r2SCAN meta-GGA gives Sc₂MoB₆ (space group P6/mmm) a mean atomic volume of 9.3 Å^3/atom.